Computed values

- hexagonal NbV2 (P63/mmc): DFT-HSE06 density of states within about 0.4 eV of the Fermi level 0.742 states/eV per atom
- TiMo6Co (C2/m), neutral Mo vacancy (next to 1 Co, 10 Mo and 3 Ti), 24-atom cell: DFT-r2SCAN density of states within about 0.4 eV of the Fermi level 0.836 states/eV per atom, spin polarisation near the Fermi level 7.68 %, net spin moment of the cell 6.291 μB, largest spin moment on one atom 1.847 μB